Calculated properties

Si(100)-(2×1), with one Cl on each dimer atom, etch step (*Si)2(*SiCl)SiCl + Cl(g) → (*Si)2SiCl2 + *SiCl• (Cl• breaking the Si-Si dimer bond; biaxially strained by -2%), 1.14 nm² cell by RPBE//r2SCAN+rVV10 (remark: r2SCAN+rVV10 missed its lab check on barriers; a barrierless path may exist; semilocal DFT tends to lower or remove radicals' barriers; the saddle may be that of another motion) -> E_a,reverse relative to an intermediate 0.82 eV